DFT results

Formula, Case, Theory, "Near-Fermi-level density of states (DOS, window half-width ≈ 0.2 eV) [states/eV per atom]"
ordered PtGe0.5Si0.5, "(100) film, about 8 Å thick ({110} on the underlying tetragonal axes), with Ti for the outermost Ge", DFT (LDA), 0.501